First-principles data

With DFT (PBE), we obtain for Au3NbSeS3 [R3m] (remark: doubtful) a mean high-frequency relative permittivity of 7.641.